Computed values

Calculations on a bilayer of boron phosphide on MoSSe (Se-Mo-S from the bottom) in AbA Cb stacking (site order bottom to top, uppercase = anion, coherently strained layers) with DFT-LDA (remark: not checked against measurements) yield an energy referenced to the AbA Ba stacking configuration of -30.47 meV per unit cell, a vertical distance between the nearest atomic planes of adjacent layers of 3.141 Å, a potential step (top vacuum minus bottom vacuum) of -395.9 mV, an interlayer shear mode (SM) frequency for rigid layers of 32.3 cm⁻¹ and an ω_LBM (rigid layers) of 60.1 cm⁻¹.